Calculations on CF4* → CF3* + F* on Ru(0001) with RPBE//rev-vdW-DF2 (remark: not checked against measurements) yield an energy of reaction with all species adsorbed separately of -0.03 eV.

Calculations on the reaction Mo(CO)6 → Mo(CO)6* (between the inhibitors) at a full inhibitor layer of trimethylamine (bound by NMe3 → C3H8N* + ½ H2; 3.3 per nm²) on clean (110) surface of molybdenum (1.54 nm² cell) with r²SCAN+rVV10 (remark: not checked against measurements) yield a reaction energy before product desorption, relative to the separated reactants of -2.49 eV.